Relaxed structures from a DFT study of interstitial H near the interface of SiO2 on relaxed Si0.75Ge0.25(001)

They can include metastable forms and reference structures, such as a clean host or a free molecule. Learned potentials proposed many of the starting structures, and made any amorphous part.

A periodic cell (Ge24H5O72Si112, charge -1), relaxed in r2SCAN:
213
Lattice="10.9898 0 0 0 10.9898 0 0.0872 0.6446 30.3031" pbc="T T T"
H 2.722 8.337 0.026
O 10.626 5.237 0.117
O 10.907 0.387 0.279
O 5.283 9.122 0.423
O 3.499 10.951 0.382
Ge 6.599 1.214 0.549
Ge 1.72 7.32 0.558
Si 4.685 4.709 0.701
Si 6.563 6.267 0.72
Si 0.951 1.54 0.834
Si 9.862 10.207 0.773
Si 9.498 4.361 0.895
Si 5.762 8.233 1.728
Si 2.727 0.401 1.806
Si 5.57 2.91 1.937
Si 2.874 5.697 1.893
Si 0.103 8.519 1.922
Si 8.202 0.208 2.048
Si 10.819 2.967 2.192
Si 8.199 5.665 2.253
Si 4.205 7.107 3.239
Si 1.524 9.842 3.25
Si 4.126 1.618 3.275
Si 1.454 4.325 3.265
Si 9.675 7.167 3.304
Si 6.935 9.671 3.273
Si 9.532 1.54 3.485
Si 6.905 4.164 3.457
Ge 5.494 0.122 4.604
Ge 0.053 5.71 4.625
Si 2.849 8.464 4.641
Ge 0.094 0.183 4.708
Si 2.765 2.941 4.686
Ge 5.503 5.661 4.692
Si 8.325 8.452 4.724
Si 8.259 2.907 4.851
Si 9.653 4.352 6.038
Ge 6.87 1.493 6.134
Si 4.121 4.291 6.083
Ge 1.45 7.091 6.058
Ge 6.945 7.05 6.106
Si 4.144 9.799 6.08
Si 9.684 9.789 6.097
Ge 1.348 1.687 6.191
Si 2.787 0.194 7.426
Si 5.521 8.448 7.43
Si 5.488 2.927 7.465
Si 8.329 5.643 7.484
Si 2.802 5.676 7.451
Si 0.045 8.435 7.472
Si 8.303 11.112 7.474
Si 10.817 3.147 7.658
H 9.774 4.101 8.569
Si 4.141 1.549 8.816
Si 9.635 1.499 8.836
Si 1.469 4.322 8.84
Si 6.93 4.261 8.796
Si 4.158 7.072 8.789
Si 9.66 7.057 8.822
Si 1.462 9.782 8.807
Si 6.913 9.768 8.807
Si 2.82 2.943 10.174
Si 8.327 2.929 10.163
Ge 5.516 5.649 10.15
Ge 0.038 5.657 10.201
Si 2.822 8.427 10.186
Si 8.283 8.431 10.163
Ge 0.055 11.128 10.196
Ge 5.55 11.172 10.193
Ge 1.449 1.596 11.6
Ge 6.958 1.605 11.613
Si 4.149 4.29 11.576
Si 9.65 4.265 11.589
Ge 1.438 7.043 11.599
Ge 6.912 7.054 11.571
Si 4.177 9.783 11.572
Si 9.624 9.767 11.559
Si 8.285 5.643 12.929
Si 10.971 8.399 12.903
Si 2.857 11.175 12.938
Si 0.043 2.964 12.999
Si 5.545 3.004 12.961
Si 2.788 5.61 12.982
Si 5.508 8.415 12.967
Si 8.325 11.152 12.964
Si 1.376 9.788 14.142
Si 4.248 1.595 14.294
Si 9.66 1.588 14.324
Si 4.087 7.044 14.306
Si 9.652 6.975 14.281
Si 6.97 9.735 14.282
Si 1.442 4.265 14.424
Si 6.876 4.404 14.353
Si 8.285 3.014 15.622
Si 2.646 8.417 15.558
Si 8.338 8.37 15.647
Ge 0.077 11.143 15.639
Si 2.821 2.822 15.746
Ge 5.675 11.166 15.652
Ge 0.063 5.719 15.805
Ge 5.471 5.812 15.791
Ge 3.746 10.142 16.706
Si 2.009 0.818 16.849
Si 10.119 9.336 16.843
Si 7.109 1.575 16.995
Si 0.881 7.696 16.961
Si 4.201 4.233 17.071
Si 6.89 7.25 17.143
Ge 9.742 4.137 17.171
H 10.743 3.076 17.644
O 8.352 0.962 17.915
O 7.521 6.127 18.136
O 3.275 5.064 18.198
O 6.315 8.4 18.189
H 3.935 9.738 18.158
Si 5.468 2.624 18.26
O 9.727 9.757 18.402
O 1.843 0.671 18.52
O 1.112 7.592 18.618
O 4.346 1.5 18.697
Si 8.731 5.414 18.928
Si 8.838 10.934 19.065
O 0.863 5.104 19.32
Si 2.902 1.504 19.422
O 2.232 2.954 19.409
Si 2.358 4.53 19.42
O 9.753 6.58 19.447
O 6.086 3.147 19.669
Si 0.365 6.606 19.659
Si 6.461 9.066 19.657
O 7.481 10.312 19.695
O 9.722 0.71 20.206
O 5.01 9.595 20.189
O 8.078 4.734 20.26
Si 6.62 4.213 20.736
O 5.535 5.408 20.839
O 6.992 7.994 20.768
O 3.143 1.061 20.948
O 2.963 4.922 20.86
O 3.793 7.386 20.879
O 0.756 6.923 21.191
Si 4.11 5.893 21.407
Si 4.195 8.863 21.391
Si 10.263 11.3 21.682
O 9.948 9.725 21.843
O 2.871 9.651 21.852
O 0.857 0.48 21.961
O 6.76 3.452 22.145
Si 2.442 11.198 22.118
Si 6.739 8.031 22.373
O 5.265 8.682 22.62
Si 0.435 6.644 22.745
O 9.45 1.135 22.807
O 6.865 6.534 22.944
O 4.048 5.855 23.017
O 10.931 5.15 23.132
O 10.113 7.49 23.122
O 7.834 8.922 23.145
Si 9.444 8.933 23.147
O 2.99 0.598 23.586
O 1.75 6.994 23.632
O 4.994 2.237 23.745
Si 6.349 3.095 23.66
Si 9.064 1.835 24.211
Si 3.101 6.331 24.244
O 7.498 2.16 24.272
O 9.917 3.174 24.364
Si 10.044 4.764 24.439
Si 7.047 5.872 24.41
O 6.207 4.487 24.482
O 9.928 9.582 24.508
Si 3.936 1.396 24.63
O 8.603 5.489 24.552
O 2.777 5.039 25.14
O 3.895 7.41 25.149
O 3.015 2.451 25.426
O 9.361 0.911 25.494
O 6.495 6.948 25.499
O 4.662 11.437 25.735
O 10.839 5.168 25.779
Si 10.077 10.498 25.792
O 0.674 10.694 26.009
Si 3.153 3.869 26.175
Si 5.129 7.524 26.201
O 5.231 9.066 26.685
O 4.608 4.06 26.847
Si 4.497 10.473 27.046
O 9.417 9.797 27.093
O 2.912 10.252 27.284
O 2.161 3.895 27.422
Si 10.577 5.126 27.367
Si 1.44 10.865 27.423
O 4.862 6.598 27.498
O 9.079 5.646 27.703
O 1.384 1.43 27.797
O 10.719 3.604 27.955
Si 5.141 5.074 27.99
O 0.669 6.148 28.024
O 6.71 4.713 28.103
Si 1.187 2.949 28.271
O 5.063 11.098 28.444
O 0.625 10.006 28.521
Si 10.056 9.522 28.555
Si 7.949 5.434 28.839
O 10.088 7.977 28.97
O 4.43 4.912 29.432
Si 0.316 6.969 29.387
O 7.373 6.816 29.501
H 7.386 2.382 29.607
O 9.237 10.335 29.678
O 1.561 3.031 29.829
O 8.558 4.478 30.011
Si 5.064 11.228 30.092

A periodic cell (Ge24H5O72Si112, charge +1), relaxed in HSE06:
213
Lattice="10.9898 0 0 0 10.9898 0 0.0872 0.6446 30.3031" pbc="T T T"
H 2.72 8.353 0.044
O 10.606 5.286 0.167
O 10.905 0.365 0.331
O 5.283 9.129 0.434
O 3.511 10.95 0.4
Ge 6.596 1.214 0.533
Ge 1.708 7.327 0.537
Si 4.676 4.72 0.713
Si 6.557 6.268 0.734
Si 0.946 1.536 0.817
Si 9.854 10.19 0.793
Si 9.485 4.379 0.903
Si 5.76 8.238 1.723
Si 2.727 0.41 1.795
Si 5.582 2.913 1.929
Si 2.857 5.713 1.886
Si 0.102 8.501 1.929
Si 8.191 0.22 2.043
Si 10.816 2.974 2.175
Si 8.19 5.671 2.273
Si 1.428 4.345 3.25
Si 4.192 7.118 3.225
Si 1.529 9.835 3.232
Si 4.134 1.624 3.258
Si 9.674 7.161 3.319
Si 6.931 9.681 3.262
Si 9.518 1.56 3.472
Si 6.91 4.16 3.462
Ge 5.488 0.122 4.588
Si 2.772 2.976 4.635
Si 2.85 8.471 4.635
Ge 0.056 0.148 4.658
Ge 0.043 5.706 4.657
Ge 5.485 5.657 4.661
Si 8.332 8.479 4.707
Si 8.266 2.916 4.87
Ge 6.922 7.077 6.042
Ge 6.868 1.488 6.113
Ge 1.428 1.59 6.061
Si 4.085 4.318 6.063
Si 9.678 4.317 6.105
Ge 1.446 7.109 6.053
Si 4.15 9.801 6.069
Si 9.673 9.8 6.11
Si 2.804 0.179 7.443
Si 5.428 2.9 7.399
Si 8.338 5.728 7.423
Si 5.526 8.455 7.43
Si 0.056 2.964 7.46
Si 2.776 5.692 7.452
Si 0.045 8.445 7.47
Si 8.295 11.139 7.48
Si 6.699 4.499 8.564
Si 9.709 1.527 8.781
Si 4.127 1.566 8.831
Si 1.438 4.299 8.81
Si 4.121 7.112 8.776
Si 9.653 7.082 8.832
Si 1.449 9.791 8.813
Si 6.925 9.771 8.805
H 7.539 3.624 9.601
Si 2.8 2.953 10.182
Ge 0.031 5.649 10.178
Ge 5.458 5.728 10.18
Si 2.807 8.447 10.19
Si 8.283 8.445 10.177
Ge 0.073 11.149 10.214
Ge 5.541 11.157 10.179
Si 8.547 2.705 10.423
Ge 1.471 1.596 11.628
Si 4.15 4.281 11.574
Ge 1.449 7.026 11.588
Ge 6.929 7.065 11.586
Si 4.179 9.777 11.583
Si 9.639 9.769 11.561
Ge 6.929 1.514 11.682
Si 9.719 4.296 11.668
Si 10.983 8.387 12.894
Si 0.089 2.955 13.05
Si 5.56 3.013 12.967
Si 2.8 5.601 12.986
Si 8.282 5.645 12.951
Si 5.511 8.413 12.98
Si 8.355 11.111 13.009
Si 2.876 11.167 12.955
Si 1.389 9.775 14.139
Si 4.267 1.589 14.297
Si 9.669 1.587 14.343
Si 4.09 7.041 14.311
Si 9.667 6.975 14.285
Si 6.979 9.711 14.307
Si 6.888 4.396 14.369
Si 1.473 4.271 14.454
Si 8.301 3.011 15.637
Si 2.65 8.413 15.561
Ge 0.095 11.133 15.631
Si 2.852 2.819 15.748
Si 8.353 8.354 15.655
Ge 5.694 11.168 15.653
Ge 0.069 5.716 15.813
Ge 5.478 5.805 15.79
Ge 3.763 10.141 16.695
Si 2.031 0.819 16.835
Si 10.129 9.338 16.844
Si 7.12 1.575 17.009
Si 0.882 7.696 16.967
Si 4.216 4.228 17.082
Si 6.906 7.231 17.146
Ge 9.768 4.121 17.185
H 10.78 3.049 17.611
O 8.358 0.956 17.912
O 7.549 6.087 18.092
H 3.961 9.736 18.145
O 3.277 5.069 18.172
O 6.329 8.371 18.18
Si 5.473 2.617 18.274
O 9.734 9.768 18.386
O 1.854 0.679 18.491
O 1.101 7.587 18.611
O 4.343 1.491 18.661
Si 8.737 5.395 18.936
Si 8.839 10.928 19.072
O 0.872 5.106 19.293
Si 2.907 1.508 19.407
O 2.251 2.961 19.362
Si 2.367 4.535 19.405
O 9.756 6.562 19.436
O 6.086 3.129 19.676
Si 0.365 6.596 19.662
Si 6.462 9.045 19.651
O 7.481 10.289 19.665
O 9.715 0.701 20.209
O 8.069 4.713 20.245
O 5.006 9.57 20.153
Si 6.618 4.193 20.749
O 2.971 4.922 20.837
O 5.533 5.383 20.849
O 6.987 7.979 20.761
O 3.15 1.072 20.925
O 3.804 7.377 20.885
O 0.751 6.908 21.188
Si 4.112 5.884 21.414
Si 4.198 8.862 21.377
Si 10.276 11.316 21.69
O 2.881 9.665 21.823
O 0.873 0.496 21.929
O 9.962 9.749 21.873
O 6.774 3.431 22.148
Si 2.452 11.208 22.1
Si 6.734 8.033 22.367
O 5.269 8.704 22.6
Si 0.437 6.653 22.75
O 9.483 1.167 22.808
O 4.031 5.839 23.018
O 6.836 6.543 22.952
O 10.926 5.167 23.141
O 10.129 7.512 23.121
O 7.833 8.922 23.119
Si 9.438 8.942 23.157
O 2.995 0.609 23.566
O 1.754 6.999 23.628
O 5.016 2.218 23.749
Si 6.367 3.077 23.666
Si 9.084 1.849 24.216
Si 3.094 6.328 24.246
O 7.514 2.143 24.276
O 9.907 3.202 24.373
Si 10.032 4.788 24.442
Si 7.038 5.873 24.41
O 6.225 4.474 24.478
O 8.598 5.52 24.546
O 9.865 9.569 24.544
Si 3.94 1.393 24.62
O 2.766 5.042 25.147
O 3.891 7.399 25.153
O 3.032 2.457 25.414
O 9.407 0.935 25.497
O 6.481 6.933 25.51
O 4.637 11.424 25.736
O 10.814 5.189 25.79
Si 10.063 10.5 25.803
O 0.667 10.633 26.018
Si 3.143 3.868 26.17
Si 5.121 7.52 26.203
O 5.218 9.06 26.69
O 4.583 4.072 26.872
Si 4.484 10.464 27.041
O 9.39 9.841 27.121
O 2.905 10.248 27.317
O 2.135 3.873 27.405
Si 10.554 5.116 27.37
Si 1.426 10.842 27.424
O 4.859 6.609 27.515
O 9.062 5.64 27.729
O 1.343 1.41 27.78
O 10.693 3.594 27.951
Si 5.12 5.086 28.003
O 6.683 4.71 28.148
O 0.646 6.122 28.055
Si 1.159 2.929 28.242
O 5.058 11.09 28.443
O 0.611 10.006 28.544
Si 10.042 9.533 28.561
Si 7.931 5.432 28.854
O 10.072 7.983 28.963
Si 0.286 6.973 29.383
O 4.416 4.937 29.456
O 7.368 6.812 29.534
H 7.403 2.401 29.612
O 9.23 10.318 29.714
O 1.531 3.006 29.807
O 8.546 4.488 30.038
Si 5.061 11.222 30.076

A periodic cell (Ge24H5O72Si112, net moment 1 μB), relaxed in HSE06:
213
Lattice="10.9898 0 0 0 10.9898 0 0.0872 0.6446 30.3031" pbc="T T T"
H 2.704 8.354 0.036
O 10.589 5.283 0.154
O 10.9 0.367 0.325
O 5.274 9.132 0.431
O 3.498 10.953 0.399
Ge 6.583 1.228 0.537
Ge 1.697 7.332 0.55
Si 4.668 4.729 0.723
Si 6.549 6.277 0.744
Si 0.938 1.539 0.824
Si 9.846 10.199 0.803
Si 9.471 4.381 0.905
Si 5.748 8.248 1.731
Si 2.719 0.413 1.803
Si 5.569 2.922 1.94
Si 2.846 5.718 1.896
Si 0.091 8.508 1.94
Si 8.182 0.235 2.043
Si 10.798 2.977 2.174
Si 8.183 5.676 2.278
Si 1.402 4.35 3.25
Si 4.182 7.125 3.231
Si 1.52 9.843 3.243
Si 4.122 1.63 3.265
Si 9.663 7.168 3.33
Si 6.921 9.7 3.261
Si 9.506 1.568 3.482
Si 6.9 4.168 3.472
Ge 5.482 0.135 4.6
Si 2.749 2.986 4.627
Si 2.84 8.476 4.646
Ge 0.046 0.156 4.67
Ge 0.026 5.708 4.673
Ge 5.476 5.667 4.67
Si 8.32 8.5 4.703
Si 8.254 2.922 4.884
Ge 6.923 7.094 6.036
Ge 6.854 1.5 6.136
Ge 1.422 1.599 6.07
Si 4.066 4.315 6.052
Si 9.659 4.324 6.128
Ge 1.437 7.109 6.064
Si 4.145 9.806 6.078
Si 9.664 9.806 6.12
Si 5.403 2.929 7.391
Si 8.294 5.736 7.423
Si 5.524 8.457 7.435
Si 2.798 0.182 7.451
Si 8.299 0.163 7.494
Si 0.042 2.961 7.473
Si 2.777 5.692 7.457
Si 0.035 8.443 7.48
Si 6.657 4.512 8.555
Si 9.724 1.515 8.812
Si 4.128 1.573 8.826
Si 1.432 4.301 8.813
Si 4.125 7.109 8.784
Si 9.637 7.07 8.828
Si 1.455 9.78 8.822
Si 6.923 9.777 8.809
H 7.6 3.606 9.525
Si 2.8 2.954 10.182
Ge 11.01 5.645 10.185
Ge 5.452 5.724 10.172
Si 2.814 8.446 10.186
Si 8.281 8.443 10.178
Ge 0.083 11.137 10.213
Ge 5.547 11.173 10.182
Si 8.596 2.683 10.447
Ge 1.468 1.596 11.628
Si 4.152 4.285 11.572
Ge 1.45 7.025 11.582
Ge 6.925 7.054 11.581
Si 4.187 9.781 11.578
Si 9.638 9.771 11.56
Ge 6.953 1.52 11.678
Si 9.734 4.273 11.68
Si 8.293 5.64 12.941
Si 10.984 8.387 12.889
Si 2.882 11.169 12.949
Si 5.566 3.01 12.953
Si 2.8 5.599 12.984
Si 5.519 8.413 12.975
Si 8.35 11.111 13.008
Si 0.103 2.963 13.061
Si 1.393 9.775 14.133
Si 4.278 1.589 14.291
Si 9.675 1.586 14.335
Si 4.093 7.041 14.303
Si 9.673 6.969 14.281
Si 6.99 9.702 14.309
Si 6.893 4.395 14.358
Si 1.492 4.265 14.464
Si 8.303 3.007 15.629
Si 2.654 8.412 15.556
Ge 0.1 11.135 15.628
Ge 5.701 11.162 15.649
Si 8.362 8.345 15.659
Si 2.872 2.818 15.754
Ge 0.081 5.714 15.81
Ge 5.484 5.805 15.782
Ge 3.766 10.14 16.691
Si 2.037 0.819 16.833
Si 10.136 9.338 16.841
Si 7.122 1.573 17.003
Si 0.887 7.696 16.963
Si 4.23 4.231 17.084
Si 6.91 7.227 17.144
Ge 9.767 4.123 17.175
H 10.771 3.054 17.625
O 8.354 0.958 17.922
O 7.538 6.089 18.113
H 3.959 9.736 18.143
O 3.287 5.064 18.182
O 6.332 8.37 18.182
Si 5.484 2.621 18.273
O 9.743 9.77 18.388
O 1.861 0.681 18.495
O 1.106 7.587 18.613
O 4.353 1.499 18.672
Si 8.74 5.392 18.931
Si 8.844 10.926 19.069
O 0.877 5.104 19.302
Si 2.914 1.509 19.406
O 2.252 2.96 19.384
Si 2.372 4.534 19.409
O 9.758 6.56 19.439
Si 6.467 9.043 19.649
O 6.099 3.123 19.683
Si 0.367 6.596 19.657
O 7.492 10.281 19.677
O 9.717 0.7 20.213
O 5.014 9.574 20.16
O 8.078 4.715 20.253
Si 6.627 4.194 20.748
O 2.971 4.926 20.845
O 6.984 7.975 20.764
O 3.157 1.069 20.928
O 5.537 5.38 20.856
O 3.811 7.379 20.891
O 0.748 6.911 21.188
Si 4.116 5.884 21.415
Si 4.203 8.865 21.379
Si 10.28 11.32 21.69
O 2.885 9.665 21.83
O 0.877 0.498 21.935
O 9.968 9.754 21.884
Si 2.457 11.209 22.101
O 6.781 3.437 22.153
Si 6.733 8.034 22.367
O 5.271 8.707 22.607
Si 0.436 6.656 22.747
O 9.49 1.174 22.811
O 4.034 5.841 23.022
O 6.835 6.547 22.958
O 10.923 5.171 23.145
O 10.13 7.516 23.128
O 7.833 8.924 23.118
Si 9.438 8.944 23.162
O 2.998 0.612 23.568
O 1.753 7.001 23.625
Si 6.369 3.081 23.667
O 5.019 2.222 23.751
Si 9.086 1.854 24.217
Si 3.093 6.331 24.245
O 7.514 2.144 24.277
O 9.903 3.21 24.378
Si 10.03 4.796 24.447
Si 7.034 5.878 24.415
O 6.226 4.475 24.484
Si 3.942 1.399 24.622
O 8.595 5.528 24.551
O 9.851 9.568 24.554
O 2.763 5.049 25.149
O 3.887 7.407 25.15
O 3.033 2.466 25.411
O 9.409 0.941 25.497
O 6.474 6.938 25.513
O 4.638 11.433 25.739
O 10.81 5.198 25.795
Si 10.059 10.503 25.808
O 0.664 10.631 26.015
Si 3.139 3.874 26.174
Si 5.114 7.527 26.206
O 5.212 9.068 26.688
O 4.576 4.08 26.877
Si 4.48 10.473 27.047
O 9.385 9.853 27.128
O 2.9 10.258 27.31
O 2.127 3.876 27.404
Si 10.548 5.127 27.377
Si 1.42 10.849 27.423
O 4.844 6.617 27.514
O 9.055 5.65 27.73
O 1.33 1.419 27.765
O 10.687 3.603 27.951
Si 5.113 5.096 28.009
O 6.679 4.728 28.136
O 0.643 6.132 28.055
Si 1.15 2.933 28.245
O 5.051 11.097 28.447
O 0.607 10.013 28.542
Si 10.038 9.54 28.569
Si 7.922 5.445 28.858
O 10.069 7.989 28.956
Si 0.281 6.979 29.389
O 4.413 4.946 29.46
O 7.355 6.823 29.535
H 7.369 2.413 29.602
O 9.226 10.324 29.717
O 1.527 3.003 29.806
O 8.531 4.494 30.035
Si 5.052 11.23 30.086

A periodic cell (Ge24H5O72Si112, net moment 1 μB), relaxed in HSE06:
213
Lattice="10.9898 0 0 0 10.9898 0 0.0872 0.6446 30.3031" pbc="T T T"
H 2.712 8.351 0.046
O 10.6 5.281 0.162
O 10.901 0.368 0.325
O 5.277 9.124 0.438
O 3.503 10.949 0.403
Ge 6.59 1.215 0.55
Ge 1.706 7.327 0.559
Si 4.681 4.719 0.721
Si 6.559 6.266 0.743
Si 0.939 1.536 0.828
Si 9.852 10.196 0.807
Si 9.484 4.379 0.915
Si 5.759 8.233 1.731
Si 2.72 0.411 1.804
Si 5.574 2.914 1.947
Si 2.865 5.71 1.897
Si 0.096 8.505 1.943
Si 8.19 0.224 2.059
Si 10.813 2.975 2.19
Si 8.189 5.673 2.284
Si 4.197 7.115 3.24
Si 1.524 9.84 3.245
Si 4.128 1.615 3.271
Si 1.439 4.339 3.258
Si 9.677 7.159 3.335
Si 6.936 9.669 3.265
Si 9.507 1.571 3.495
Si 6.909 4.161 3.477
Ge 5.492 0.109 4.583
Si 2.846 8.47 4.645
Ge 0.049 0.155 4.673
Si 2.775 2.972 4.657
Ge 0.05 5.695 4.659
Ge 5.488 5.658 4.687
Si 8.331 8.476 4.726
Si 8.252 2.927 4.904
Ge 6.826 1.488 6.12
Ge 1.411 1.6 6.083
Si 4.085 4.316 6.088
Si 9.671 4.352 6.121
Ge 1.439 7.111 6.058
Ge 6.924 7.082 6.069
Si 4.144 9.803 6.073
Si 9.662 9.815 6.128
Si 2.796 0.179 7.447
Si 5.417 2.913 7.438
Si 5.523 8.462 7.437
Si 8.293 0.183 7.496
Si 0.021 2.964 7.482
Si 2.767 5.692 7.457
Si 8.33 5.752 7.454
Si 0.046 8.455 7.474
H 8.05 3.134 7.734
Si 7.128 4.078 8.611
Si 4.116 1.559 8.834
Si 9.667 1.566 8.843
Si 1.427 4.297 8.813
Si 4.175 7.055 8.772
Si 9.66 7.096 8.834
Si 1.469 9.772 8.818
Si 6.926 9.782 8.808
Ge 5.545 5.632 10.134
Si 2.794 2.95 10.184
Ge 11.005 5.644 10.187
Si 2.842 8.409 10.187
Si 8.285 8.451 10.178
Ge 0.073 11.146 10.194
Ge 5.545 11.171 10.188
Si 8.359 2.9 10.268
Ge 1.46 1.591 11.621
Ge 6.948 1.571 11.643
Si 4.165 4.279 11.559
Si 9.666 4.277 11.635
Ge 1.448 7.021 11.578
Ge 6.931 7.044 11.565
Si 4.184 9.775 11.573
Si 9.643 9.778 11.554
Si 8.291 5.653 12.948
Si 10.981 8.39 12.884
Si 2.872 11.166 12.944
Si 0.064 2.961 13.018
Si 5.55 3.003 12.961
Si 2.804 5.601 12.971
Si 5.512 8.406 12.963
Si 8.346 11.138 12.975
Si 1.388 9.773 14.13
Si 4.262 1.586 14.292
Si 9.667 1.588 14.326
Si 4.091 7.039 14.3
Si 9.668 6.981 14.281
Si 6.986 9.72 14.278
Si 1.464 4.263 14.427
Si 6.884 4.397 14.354
Si 8.295 3.009 15.622
Si 2.649 8.411 15.553
Si 8.352 8.366 15.644
Ge 0.093 11.135 15.619
Ge 5.693 11.161 15.64
Si 2.841 2.817 15.737
Ge 0.073 5.716 15.798
Ge 5.478 5.805 15.781
Ge 3.761 10.139 16.688
Si 2.027 0.816 16.828
Si 10.13 9.34 16.836
Si 7.119 1.572 16.997
Si 0.881 7.693 16.959
Si 4.21 4.227 17.066
Si 6.905 7.236 17.133
Ge 9.763 4.123 17.166
H 10.769 3.055 17.615
O 8.351 0.962 17.921
O 7.55 6.102 18.093
H 3.954 9.735 18.14
O 3.281 5.057 18.178
O 6.328 8.374 18.178
Si 5.47 2.618 18.255
O 9.74 9.772 18.383
O 1.853 0.679 18.49
O 1.101 7.581 18.609
O 4.345 1.492 18.657
Si 8.738 5.394 18.921
Si 8.842 10.928 19.067
O 0.875 5.099 19.302
Si 2.91 1.503 19.401
O 2.25 2.955 19.386
Si 2.369 4.529 19.408
O 9.756 6.555 19.441
Si 6.466 9.044 19.646
O 6.072 3.136 19.664
Si 0.366 6.591 19.657
O 7.49 10.284 19.674
O 9.717 0.697 20.213
O 8.066 4.71 20.233
O 5.013 9.573 20.159
Si 6.616 4.193 20.734
O 2.972 4.924 20.841
O 6.988 7.976 20.759
O 3.162 1.06 20.92
O 5.537 5.387 20.853
O 3.806 7.379 20.889
O 0.749 6.906 21.187
Si 4.114 5.885 21.413
Si 4.205 8.863 21.378
Si 10.285 11.319 21.689
O 2.888 9.663 21.834
O 0.883 0.5 21.928
O 9.977 9.753 21.887
O 6.771 3.428 22.135
Si 2.462 11.208 22.099
Si 6.739 8.033 22.363
O 5.275 8.701 22.603
Si 0.437 6.651 22.747
O 9.499 1.175 22.81
O 4.034 5.841 23.02
O 6.848 6.546 22.951
O 10.924 5.166 23.144
O 10.131 7.511 23.125
O 7.838 8.926 23.113
Si 9.443 8.942 23.163
O 3.001 0.612 23.566
O 1.754 6.995 23.627
O 5.025 2.214 23.749
Si 6.371 3.079 23.654
Si 9.092 1.853 24.216
Si 3.095 6.327 24.247
O 7.523 2.151 24.264
O 9.917 3.204 24.389
Si 7.039 5.874 24.409
O 6.226 4.474 24.468
Si 10.036 4.791 24.45
Si 3.947 1.393 24.622
O 8.598 5.516 24.551
O 9.856 9.56 24.558
O 2.769 5.042 25.149
O 3.89 7.4 25.154
O 3.041 2.461 25.413
O 9.4 0.932 25.495
O 6.479 6.933 25.506
O 4.642 11.426 25.74
O 10.818 5.201 25.795
Si 10.059 10.499 25.811
O 0.663 10.637 26.018
Si 3.15 3.87 26.176
Si 5.12 7.521 26.206
O 5.217 9.062 26.689
O 4.591 4.076 26.872
Si 4.484 10.466 27.049
O 9.389 9.848 27.132
O 2.903 10.249 27.306
O 2.144 3.873 27.411
Si 10.559 5.124 27.378
Si 1.425 10.847 27.424
O 4.861 6.609 27.514
O 9.066 5.641 27.733
O 1.348 1.416 27.772
O 10.7 3.597 27.944
Si 5.128 5.087 28.009
O 6.692 4.715 28.142
O 0.653 6.127 28.06
Si 1.163 2.932 28.249
O 0.612 10.013 28.544
O 5.052 11.088 28.451
Si 10.044 9.537 28.573
Si 7.936 5.433 28.863
O 10.08 7.985 28.96
Si 0.292 6.975 29.395
O 4.424 4.935 29.458
O 7.369 6.813 29.536
H 7.385 2.399 29.62
O 9.231 10.319 29.722
O 1.528 3.005 29.812
O 8.549 4.486 30.042
Si 5.057 11.221 30.091
